r2SCAN ΔSCF on r2SCAN+rVV10 geometries gives a C atom (bonded to 4 C; one of 2 alike) of intact adsorbed 2,2,6,6-tetramethyl-3,5-heptanedione (enol) on OH-terminated m-HfO₂(-111) (terminal OH: 2.3 nm⁻², bridging OH: 2.3 nm⁻²) (surface coverage 0.57 nm⁻²) (remark: not checked against measurements; at best metastable, as a reacted form is lower) a core-level C 1s binding-energy shift (relative to C bonded to 4 C in gaseous Hthd, a mean over 2 such atoms) of -0.01 eV, an initial-state part of the C 1s shift (relative to C bonded to 4 C in gaseous Hthd, a mean over 2 such atoms) of 0.88 eV and a final-state (screening) part of the C 1s shift (relative to C bonded to 4 C in gaseous Hthd, a mean over 2 such atoms) of -0.89 eV.
PBEsol ΔSCF on r2SCAN+rVV10 geometries gives a C atom (in a molecule with no bond to the surface; bonded to 3 H and O; one of 3 alike) of intact adsorbed Si(nPr)(OMe)3 on a-SiO₂ (4.1 OH/nm²) (surface coverage 0.69 nm⁻²) (remark: not checked against measurements; one small patch, and a learned potential made the glass; the surface is metastable, as it has a lower form) a core-level C 1s binding-energy shift (relative to C bonded to 3 H and O in gaseous Si(nPr)(OMe)3, a mean over 3 such atoms) of -0.07 eV.
HSE06 ΔSCF on r2SCAN+rVV10 geometries predicts that a C atom (in a molecule with no bond to the surface; bonded to H, 2 C and Ru; C-C 1.43 to 1.52 Å, C-Ru 2.16 Å; one of 4 alike) of intact adsorbed (benzene)(1,3-cyclohexadiene)ruthenium on hydroxylated α-Al₂O₃(0001) (15.3 bridging OH/nm²) (surface coverage 0.73 nm⁻²) (remark: not checked against measurements) has a core-level C 1s binding-energy shift (relative to C bonded to H, 2 C and Ru in gaseous Ru(C6H6)(chd), a mean over 4 such atoms) of -1.14 eV.